DFT (PBE) run on CuZr (R-3m) (remark: doubtful: it includes the strain energy of another functional's geometry) finished: enthalpy of formation = 0.16 eV per atom
SCAN run on tetragonal ordered Hf₀.₅Zr₀.₅O₂ (P4/nbm, no. 125) (remark: doubtful: it includes the strain energy of another functional's geometry) finished: enthalpy of formation = -3.83 eV per atom